formula  case  functional  remark  result
isolated neutral P–Ga atom pair  unrestricted formalism, lowest electronic state obtained  scalar-relativistic r2SCAN  -  N↑ − N↓ at 1.1 Å separation 0.00; N↑ − N↓ at 1.2 Å separation 0.00; N↑ − N↓ at 1.3 Å separation 0.00; N↑ − N↓ at 1.4 Å separation 0.00; N↑ − N↓ at 1.5 Å separation 0.00; N↑ − N↓ at 1.6 Å separation 0.00
one Fe adatom on free-standing monolayer 1H-MoS₂ with one Mo replaced by Re  -  RPBE on r2SCAN+rVV10 geometries  not checked against measurements  permeation barrier across the sheet, referenced to the landing site 2.19 eV
the reaction Mo(PhMe)* → Mo* + PhMe* on Mo(110)  -  RPBE//rev-vdW-DF2  -  activation energy (Ea) relative to the adsorbed reactant state 0.31 eV
amorphous WO₃ with 4.1 × 10¹⁴ OH/cm² (model of W native oxide)  tetrakis(tert-butoxo)hafnium adsorbed, 1.46 nm² supercell  HSE06-D3(BJ)//r2SCAN+rVV10  not checked against measurements; one patch of a glass that a learned potential made  adsorption energy of the intact molecule, negative when bound -1.39 eV